[DFT-PBEsol] tetragonal Ga₂AlPAs₂ (I4̄m2, No. 119), biaxially strained by -3.6% in the (100) plane: lattice constant c = 16.16 Å, density = 4.616 g/cm³, mean distance to the nearest neighbour = 2.364 Å, shortest distance from As to its first shell of neighbours = 2.390 Å, longest distance from As to its first shell of neighbours = 2.422 Å, strain normal to the (100) plane = 2.452 %
[DFT-PBE] trigonal MgMn₅S₃Se₃ (P3m1, No. 156), biaxially strained by +1.5% in the (101̄0) plane: lattice constant c = 20.23 Å, density = 3.551 g/cm³, mean distance to the nearest neighbour = 2.489 Å, shortest distance from Mn to its first shell of neighbours = 2.424 Å, longest distance from Mn to its first shell of neighbours = 2.598 Å, strain normal to the (10-10) plane = -1.726 %
[DFT (r2SCAN)] PbTi2SiO6 (P4mm) (remark: doubtful): lattice constant c = 4.907 Å, mean distance from the Si site to its 4 nearest neighbours = 1.930 Å
[DFT-PBEsol] monoclinic NbVO₅ (Cm, No. 8), biaxially strained by -1.2% in the (010) plane (remark: doubtful): lattice constant c = 3.962 Å, shortest distance from V to its first shell of neighbours = 1.591 Å
[DFT-PBEsol] trigonal Cd₃S₂Se (P3m1, No. 156), biaxially strained by -1% in the (101̄0) plane: lattice constant c = 20.23 Å, density = 5.217 g/cm³, mean distance to the nearest neighbour = 2.529 Å, shortest distance from S to its first shell of neighbours = 2.510 Å, longest distance from S to its first shell of neighbours = 2.532 Å, strain normal to the (10-10) plane = 1.142 %
[DFT-PBEsol] alpha-cristobalite SiO₂ (remark: doubtful): lattice constant c = 6.976 Å [measured: a = 4.97, c = 6.92 Å (α cristobalite)]
[DFT-PBE] tetragonal ordered PbZr₀.₅Ti₀.₅O₃ (I4mm, No. 107), +2% axial strain in the [100] direction: lattice constant c = 8.449 Å, density = 7.711 g/cm³, mean distance to the nearest neighbour = 2.063 Å, shortest distance from Ti to its first shell of neighbours = 1.810 Å, longest distance from Ti to its first shell of neighbours = 2.000 Å, mean transverse strain = -1.136 %
[rev-vdW-DF2] orthorhombic Sn₂AsBr (Pmn2₁, No. 31), biaxially strained by +2% in the (010) plane (remark: doubtful): lattice constant c = 4.967 Å